compound	case	theory	remark	static isotropic electronic polarizability α_iso [Å3]
gaseous SiCl3(OH)	name: trichloro(hydroxy)silane	ωB97M-V without VV10//ωB97X-D3(BJ)	not checked against measurements	10.1
gaseous P(NH2)	name: amidophosphorus	ωB97M-V without VV10//ωB97X-D3(BJ)	not checked against measurements; a ground state's spin is unsure	5.71
gaseous As(NH2)	name: amidoarsenic	ωB97M-V without VV10//ωB97X-D3(BJ)	not checked against measurements; a ground state's spin is unsure	6.43
gaseous CuCp	name: (cyclopentadienyl)copper	ωB97M-V without VV10//ωB97X-D3(BJ)	not checked against measurements	11.3
gaseous Al(CF3)3	name: tris(trifluoromethyl)aluminium	ωB97M-V without VV10//ωB97X-D3(BJ)	not checked against measurements	10.4
gaseous SnMe3(GeH3)	name: (germyl)trimethyltin	ωB97M-V without VV10//ωB97X-D3(BJ)	not checked against measurements	17.4
gaseous H2S2	name: disulfane	ωB97M-V without VV10//ωB97X-D3(BJ)	not checked against measurements	6.62
gaseous Bi(NH2)2	name: diamidobismuth	ωB97M-V without VV10//ωB97X-D3(BJ)	not checked against measurements	10.3
gaseous LaCl3(NCMe)	name: (acetonitrile)trichlorolanthanum	ωB97M-V without VV10//ωB97X-D3(BJ)	not checked against measurements	17.6
gaseous SiEt(NMe2)3	name: tris(dimethylamino)(ethyl)silane	ωB97M-V without VV10//ωB97X-D3(BJ)	not checked against measurements	22.2
gaseous GeMe3(StBu)	name: (tert-butanethiolato)trimethylgermane	ωB97M-V without VV10//ωB97X-D3(BJ)	not checked against measurements	21.1
gaseous InCl(OiPr)	name: chloro(isopropoxo)indium	ωB97M-V without VV10//ωB97X-D3(BJ)	not checked against measurements	15.1
gaseous RhCl(OH)	name: chloro(hydroxo)rhodium	ωB97M-V without VV10//ωB97X-D3(BJ)	not checked against measurements	8.26
gaseous Ni(CO)(CNMe)	name: carbonyl(methyl isocyanide)nickel	ωB97M-V without VV10//ωB97X-D3(BJ)	not checked against measurements	13.4
gaseous ZrO2	name: zirconium dioxide	ωB97M-V without VV10//ωB97X-D3(BJ)	not checked against measurements	5.88
gaseous Ru(allyl)Cl(CO)2	name: (allyl)dicarbonylchlororuthenium	ωB97M-V without VV10//ωB97X-D3(BJ)	not checked against measurements	17.4
gaseous Mo(NtBu)2(NH2)2	name: diamidobis(tert-butylimido)molybdenum	ωB97M-V without VV10//ωB97X-D3(BJ)	not checked against measurements	27.4
gaseous IrBr3	name: iridium tribromide	ωB97M-V without VV10//ωB97X-D3(BJ)	not checked against measurements	16.9
gaseous InH3(CO)	name: carbonyltrihydridoindium	ωB97M-V without VV10//ωB97X-D3(BJ)	not checked against measurements	8.24
gaseous SnCl3(OAc)	name: (acetato)trichlorotin	ωB97M-V without VV10//ωB97X-D3(BJ)	not checked against measurements	16.0
gaseous SiOClBr	name: bromochlorooxosilicon	ωB97M-V without VV10//ωB97X-D3(BJ)	not checked against measurements	9.05
gaseous Mo(CO)(PF3)	name: carbonyl(trifluorophosphine)molybdenum	ωB97M-V without VV10//ωB97X-D3(BJ)	not checked against measurements; a ground state's spin is unsure	13.4
gaseous MoH2Cl3	name: trichlorodihydridomolybdenum	ωB97M-V without VV10//ωB97X-D3(BJ)	not checked against measurements	13.1
gaseous MoH	name: molybdenum monohydride	ωB97M-V without VV10//ωB97X-D3(BJ)	not checked against measurements	10.1